crystal, space group, functional, theoretical band gap [eV]
monoclinic NbB3, C2/c, r2SCAN meta-GGA, 0.00
orthorhombic CeYbSe3, Cmcm, HSE06 hybrid DFT, 0.82